Calculated properties

r2SCAN+rVV10 run on TiO2 (amorphous), reaction Ti-O + CH3OH → Ti-OCH3 + H-O of one molecule with one Ti-O bond, transition state for one 2.08 Å Ti–O bond chosen for a low TS energy, attacked Ti bonded to 5 O, leaving O bonded to 2 Ti with a bond angle of 143° (remark: a learned potential made the glass; other bonds change too; the attacked bond doesn't fully break) finished: Bader charge of the attacked Ti = 2.31 e, Bader charge of the leaving O = -1.12 e, Bader charge of the molecule's O = -1.20 e, Bader charge of the transferred H = 0.64 e
DFT (r2SCAN) run on α-quartz silica (P3221), Cu–Ga defect pair (Cu_i–Ga_Si), global-minimum configuration found for each charge state (remark: not checked against measurements) finished: lowest principal value of the elastic dipole (positive if it expands the crystal) (charge 0) = 2.7 eV, middle principal value of the elastic dipole (positive if it expands the crystal) (charge 0) = 3.7 eV, highest principal value of the elastic dipole (positive if it expands the crystal) (charge 0) = 7.4 eV
HISS + one-dimensional multiphonon theory with HSE06 coupling run on 4H-silicon carbide, Mg–Mg defect pair (Mg_Si–Mg_Si), both defects at cubic (k) sites of the Si sublattice, net magnetic moment 2 μB when the charge is -2 and 1 μB when it is -3 (remark: the spin is unsure; the pair isn't bound at some charges; from an extrapolated curve; other routes probably dominate; such values missed their lab check badly, and real capture can be far faster) finished: direct multiphonon capture cross-section at 300 K (hole capture at charge -3) = 2.4e-18 cm²
HSE06-D3(BJ)//r2SCAN+rVV10 run on Si(111) with one F on each top Si atom, etch step (*Si)SiF3 + Cl(g) → *Si• + SiClF3(g) (Cl• breaking the last Si-Si back bond; once the site has reacted with 2 F2), surface unit cell of 1.15 nm² (remark: this method missed its lab check on barriers; an adsorbed atom starts beneath the surface; its electronic state is in doubt; semilocal DFT tends to lower or remove radicals' barriers) finished: activation barrier (from the adsorbed state) = 0.35 eV, reverse barrier (from the adsorbed products) = 3.47 eV, overall barrier (largest rise from any state to a later one, desorption included) = 0.38 eV
HSE06 (partly with r2SCAN force constants) + T-matrix run on wurtzite aluminum nitride, Sr on the Al site (Sr_Al), defect charge of -1 (remark: not checked against measurements; the defect's scattering is probably a little low; a charged defect's resonance can depend on the cell's size) finished: lowest resonant phonon-scattering frequency (sharp or broad, from the scattering phase shifts) = 3.2 THz
DFT (r2SCAN) run on a-In–Ga–Zn–O with cation ratio In:Ga:Zn = 2:3:1, In atom (bonded to 6 O at 2.11 to 2.24 Å), quenched structure 6, no defects (remark: such values missed their lab check, which had only other elements; a learned potential made the glass) finished: quadrupole coupling C_Q of ¹¹⁵In = -114 MHz, field-gradient asymmetry η = 0.53
DD-r2SCAN run on C-type yttrium oxide, N on the O site (N_O), M_tot = 1 μ_B at q = +4, M_tot = 2 μ_B at q = +3, metastable state at q = +3 (remark: it has rearranged away from the named sites; one charge is never the lowest (negative U); the host also self-traps holes; such values missed their lab check) finished: emission width at 0 K (hole capture at charge +3) = 0.50 eV
DFT (r2SCAN) run on C substituting for Si close to the interface of SiO2 with the polar 4H-SiC surfaces, depth 5.2 Å in a-SiO2 from interface 2 with the C face (000-1) of 4H-SiC, site with 4 O neighbours (remark: one site in one model; the same calculation in HSE06 missed its lab check) finished: effective correlation energy U (charge 0) = 5.12 eV
LAK with a full core hole on r2SCAN geometries run on low-density amorphous structure of InGaZnO4 at 5.24 grams per cubic centimetre, O atom (neighbours Ga at 1.84 Å (which has 4 O), Zn at 1.85 Å (3 O), Zn at 1.90 Å (3 O); 2.82 Å from the defect) at an O vacancy (charge 0; the missing O was bonded to 1 In and 3 Zn; nearest metals Zn at 1.8 Å, In at 1.9 Å, Zn at 2.3 Å and Zn at 2.7 Å) (remark: such values missed their lab check; a learned potential made the glass) finished: shift of the onset of the O K-edge absorption (relative to the same atom without the defect) = 0.19 eV, shift of the centroid of the O K-edge absorption (relative to the same atom without the defect) = 0.02 eV
rev-vdW-DF2 run on clean Ir(111) surface, band of the Ir-O stretch of O bonded to C and Ir (one mode per cell) at the reacting site before the step OMe* + H* → MeOH (earlier: MeOH dissociates at a bond to H), 1.0 nm² supercell (remark: not checked against measurements) finished: infrared intensity (per cell, field normal to the surface) = 12 km/mol
r2SCAN-D4//ωB97X-D3(BJ) run on gas-phase dissociative ionization e⁻ + Y(NH2)(OiPr)2 → Y(NH2)(OiPr) + OiPr⁺ (rearranged) + 2 e⁻ (remark: not checked against measurements) finished: thermochemical threshold energy at 0 K = 10.36 eV
PBEsol on HSE06 geometries run on diamond-cubic germanium, substitutional Au (Au_Ge), at the measured lattice, charge 0, spin 1/2, about Cs symmetry, nucleus: Ge with 3 Ge at 2.43 to 2.48 Å and 1 Au at 2.48 Å, with the most spin, mean of 2 alike (remark: sensitive to the k-mesh; rough, as it's sensitive to the k-mesh; the isotropic part lacks core polarization) finished: isotropic ⁷³Ge hyperfine coupling a = -28.4 MHz, axial ⁷³Ge hyperfine coupling b (A∥ = a + 2b) = -5.53 MHz
rev-vdW-DF2 run on splitting of CH2C(CH2)NC(CH2)N* into CH2C(CH2)N* and CH2CN* on the (010) face of NiSi terminated by nickel and silicon (b the shortest axis, c the longest) (remark: this method missed its lab check; the surface itself rearranges; the barrier may be too low, as DFT didn't follow the whole path) finished: activation barrier from the adsorbed reactant = 0.69 eV
r2SCAN molecular dynamics run on a-HfO2 carrying 6.7 OH nm⁻², 3.3 nm⁻² of which were then replaced by Br, recoil ejection of Br from the surface, Br sitting 2.00 Å below the top atom, 2-fold coordinated to substrate Hf, one run after a 6.526 eV kick straight out along the normal, lateral cell area 1.19 nm², 0 K (remark: a learned potential made the glass) finished: force pulling the Br back (at 13.3 fs) = 2.02 eV/Å, force pulling the Br back (at 26.8 fs) = 2.01 eV/Å, force pulling the Br back (at 43.3 fs) = 1.64 eV/Å, force pulling the Br back (at 59.8 fs) = 1.29 eV/Å, force pulling the Br back (at 79.3 fs) = 0.96 eV/Å, force pulling the Br back (at 100.3 fs) = 0.72 eV/Å
PBEsol at r2SCAN's lattice run on zinc blende gallium phosphide, H–O defect pair (H_i–O_P), charge +2, Cs symmetry, local vibrational mode: the 2nd highest of 4, a bend or wag of H across its bond to O finished: harmonic wavenumber (64-site cell, one k-point) = 985 cm-1
DFT (r2SCAN) run on hexagonal lanthanum oxide, O–Y defect pair (O_i–Y_La), 0 charge state, on the 6-fold coordinated O site (O–La = 2.73 Å) (remark: such values missed their lab check, which had only other elements) finished: initial-state La 3d binding-energy shift from the perfect crystal (mean over 2 atoms 3.1 Å from the defect's centre) = -0.02 eV, initial-state La 3d binding-energy shift from the perfect crystal (one atom 3.4 Å from the defect's centre) = 0.04 eV, initial-state La 3d binding-energy shift from the perfect crystal (one atom 3.6 Å from the defect's centre) = -0.12 eV, initial-state La 3d binding-energy shift from the perfect crystal (one atom 4.6 Å from the defect's centre) = -0.12 eV
optB88-vdW//rev-vdW-DF2 run on Al(CH3)2Cl* dissociation into Al(CH3)2* and Cl* on Al-terminated Al3Ta(110) with 15.1 preadsorbed F atoms per nm², 1.4 nm² surface supercell (remark: the same calculation in rev-vdW-DF2 missed its lab check on clean surfaces' barriers; the layer has a lower arrangement that the search missed; the surface itself rearranges; counts from the reactant's rearranged layer; the search may have missed a lower arrangement of the layer; may include a further rebuilding of the surface; it binds differently on the clean surface; the clean surface's value is doubtful) finished: energy of the transition state less that on the clean surface, both relative to the gas = -1.15 eV
rev-vdW-DF2 run on clean Ru(0001) surface, band of the bend of CH bonded to two C and Ru (the 6th highest in wavenumber of 6 such; 3 modes per cell) at the reacting site before the step C5H5* → C5H4* + H* (earlier: Cp is adsorbed alone), 1.0 nm² supercell (remark: such values missed their lab check in r2SCAN+rVV10) finished: harmonic wavenumber (intensity-weighted mean) = 735 cm-1
BEEF-vdW + harmonic transition-state theory on rescaled rev-vdW-DF2 geometries and vibrations run on migration of atomic sulfur into the Mo(321) stepped surface, 1.8 S nm⁻², incorporation from the most stable surface site into the most stable subsurface site (2.15–4.3 Å deep) (remark: not checked against measurements; rough, as the saddle is mainly a motion of other atoms; the saddle leads to a state with a displaced host atom) finished: log10 of the rate constant in s⁻¹ (200 °C) = -59.2, log10 of the rate constant in s⁻¹ (300 °C) = -46.7, log10 of the rate constant in s⁻¹ (400 °C) = -37.9
LAK on r2SCAN geometries run on non-crystalline In-Ga oxide of metal composition In:Ga = 2:1, O atom (bonded to 3 In; 3.95 Å from the defect) at an O vacancy (charge 0; the missing O was bonded to 2 In and 1 Ga; nearest metals Ga at 1.6 Å, In at 2.0 Å, In at 2.6 Å, In at 3.1 Å and In at 3.4 Å) (remark: such values missed their lab check; a learned potential made the glass) finished: quadrupole coupling C_Q of ¹⁷O = 5.23 MHz
r2SCAN with HSE06 band edges run on rhombohedral yttrium oxyfluoride, K on the Y site (K_Y), dopant-favourable growth limit, (Δμ_K, Δμ_Y) = (-2.36, -8.04) eV with respect to the elements (remark: not checked against measurements) finished: formation energy with Fermi level at valence band top (charge +2) = 2.56 eV, formation energy with Fermi level at valence band top (charge +1) = 3.17 eV, formation energy with Fermi level at valence band top (charge 0) = 4.50 eV, formation energy with Fermi level at valence band top (charge -1) = 5.70 eV, formation energy with Fermi level at valence band top (charge -2) = 7.28 eV, formation energy with Fermi level in mid gap = 0.64 eV
ωB97M-V//ωB97X-D3(BJ) run on gas-phase dissociation Co(CO)(NO)(thf) → Co(CO)(thf) + NO, thf: tetrahydrofuran (remark: not checked against measurements; spin-contaminated) finished: bond dissociation energy at 0 K = 1.65 eV
r2SCAN+rVV10//rev-vdW-DF2 run on the reaction Al(acac)(CH3)2* → Al(acac)(CH3)* + CH3* on Cu(111), acac: acetylacetonate (remark: the same calculation in rev-vdW-DF2 missed its lab check) finished: activation barrier from the adsorbed reactant = 0.51 eV, energy of the transition state relative to the gas-phase reactant = -0.44 eV
r2SCAN+rVV10 run on Si0.5Ge0.5(100) surface with OH on the Si atom and H on the Ge atom of every dimer, on alternating sides of the dimer row, etch step (*Ge)2(*GeH)Si(OH) + H2O(g) → (*Ge)2Si(OH)2 + *GeH2 (H2O breaking the Si-Ge dimer bond), cleavage of the 2.46 Å bond of the Si initially coordinated by O at 1.66 Å and Ge at 2.39, 2.39 and 2.46 Å, cell area 1.22 nm² (remark: its k-points omit Γ, so the gap may be too wide; one random arrangement of the alloy) finished: computed gap of the thin slab with its surface states (before the step) = 1.49 eV, computed gap of the thin slab with its surface states (at the transition state) = 1.50 eV, computed gap of the thin slab with its surface states (with the products adsorbed) = 1.50 eV